Simulation summary

| Compound | Symmetry | System | Functional | Remark | Result | lab value |
|---|---|---|---|---|---|---|
| orthorhombic CrCo₃ | Pmmm, no. 47 | - | MEAM (force field) | - | lowest Γ-point phonon frequency excluding acoustic modes (imaginary reported as negative) 92.92 cm⁻¹ | - |
| orthorhombic MnRu₃ | Pmmn, no. 59 | - | SevenNet-0 (machine-learned potential) | - | lowest Γ-point phonon frequency excluding acoustic modes (imaginary reported as negative) 56.93 cm⁻¹ | - |
| rhombohedral Mn₂V₃GaS₈ | R3̄m, no. 166 | - | PBEsol | not the ground state | lowest Γ-point phonon frequency excluding acoustic modes (imaginary reported as negative) -193.9 cm⁻¹ | - |
| orthorhombic KInSe | Cmcm, no. 63 | - | PET-MAD-S 1.6 (machine-learned potential) | - | lowest Γ-point phonon frequency excluding acoustic modes (imaginary reported as negative) 55.98 cm⁻¹ | - |
| C6H2F4O2 | P21/c | +3% biaxial strain in the (010) plane | rVV10 | - | lowest Γ-point phonon frequency excluding acoustic modes (imaginary reported as negative) 46.20 cm⁻¹ | - |
| tetragonal SrLaRu₂Si₂ | P4mm, no. 99 | - | HSE06 | - | lowest Γ-point phonon frequency excluding acoustic modes (imaginary reported as negative) 97.77 cm⁻¹ | - |
| tetragonal Zr₂VNiGe₂ | P4̄m2, no. 115 | - | PBEsol | - | lowest Γ-point phonon frequency excluding acoustic modes (imaginary reported as negative) 97.28 cm⁻¹ | - |
| orthorhombic In₃BP₃As | Amm2, no. 38 | - | PET-OMat-S (machine-learned potential) | - | lowest Γ-point phonon frequency excluding acoustic modes (imaginary reported as negative) -26.71 cm⁻¹ | - |
| Ti2TaMoRh2 | P4mm | - | r2SCAN | - | lowest Γ-point phonon frequency excluding acoustic modes (imaginary reported as negative) 50.76 cm⁻¹ | - |
| trigonal Ag₂CdSTe | P3m1, no. 156 | - | PET-OMat-S (machine-learned potential) | - | lowest Γ-point phonon frequency excluding acoustic modes (imaginary reported as negative) 29.59 cm⁻¹ | - |
| tetragonal ScMnGe | P4/nmm, no. 129 | - | SevenNet-l3i5 (machine-learned potential) | - | lowest Γ-point phonon frequency excluding acoustic modes (imaginary reported as negative) 86.50 cm⁻¹ | - |
| rhombohedral NaInSe₂ | R3̄m, no. 166 | - | PBEsol | - | lowest Γ-point phonon frequency excluding acoustic modes (imaginary reported as negative) 93.47 cm⁻¹ | - |
| rhombohedral ZnSiO₃ | R3̄c, no. 167 | - | MACE-MPA-0 (machine-learned potential) | - | lowest Γ-point phonon frequency excluding acoustic modes (imaginary reported as negative) -57.49 cm⁻¹ | - |
| trigonal Hf₃Pt₂NiSi₃ | P3m1, no. 156 | - | PBEsol | - | lowest Γ-point phonon frequency excluding acoustic modes (imaginary reported as negative) 67.55 cm⁻¹; average ε_∞ 16.88; zero-frequency electronic refractive index (directional average) 4.109 | - |
| Sc4AsSe3 | Cmmm | - | SevenNet-l3i5 (machine-learned potential) | - | lowest Γ-point phonon frequency excluding acoustic modes (imaginary reported as negative) 73.68 cm⁻¹ | - |
| AlSe | - | sheet | PBEsol | - | lowest Γ-point phonon frequency excluding acoustic modes (imaginary reported as negative) 57.34 cm⁻¹ | - |
| tetragonal MgAu₂SiS₄ | I4̄2m, no. 121 | - | LDA | - | lowest Γ-point phonon frequency excluding acoustic modes (imaginary reported as negative) -44.68 cm⁻¹ | - |
| hexagonal Zr₆GaP₂ | P6̄2m, no. 189 | - | SevenNet-0 (machine-learned potential) | - | lowest Γ-point phonon frequency excluding acoustic modes (imaginary reported as negative) 79.62 cm⁻¹ | - |
| monoclinic Lu₂ScAlO₆ | C2/m, no. 12 | -3% axial strain in the [010] direction | r2SCAN | - | lowest Γ-point phonon frequency excluding acoustic modes (imaginary reported as negative) -54.86 cm⁻¹; average ε_∞ 4.168; zero-frequency electronic refractive index (directional average) 2.042 | - |
| monoclinic C₁₀H₈Br₂Fe | P2₁, no. 4 | - | PET-OMat-S+D3(BJ) (machine-learned potential) | - | lowest Γ-point phonon frequency excluding acoustic modes (imaginary reported as negative) -76.38 cm⁻¹ | - |
| monoclinic TaW₃C₂N₂ | Cm, no. 8 | - | PET-MAD-S 1.6 (machine-learned potential) | - | lowest Γ-point phonon frequency excluding acoustic modes (imaginary reported as negative) 130.6 cm⁻¹ | - |
| monoclinic LaAlPAs | Cm, no. 8 | - | PET-OMat-S+D3(BJ) (machine-learned potential) | - | lowest Γ-point phonon frequency excluding acoustic modes (imaginary reported as negative) 61.31 cm⁻¹ | - |
| cubic BaZrO₃ | - | (110) biaxial strain, ε = -3% | r2SCAN | - | lowest Γ-point phonon frequency excluding acoustic modes (imaginary reported as negative) 80.57 cm⁻¹; average ε_∞ 4.501; zero-frequency electronic refractive index (directional average) 2.122 | unstrained BaZrO3 (Pm-3m): electronic permittivity 4 |
| SrEu2Al6Ge6 | P-31m | - | PET-OMat-S (machine-learned potential) | - | lowest Γ-point phonon frequency excluding acoustic modes (imaginary reported as negative) 66.48 cm⁻¹ | - |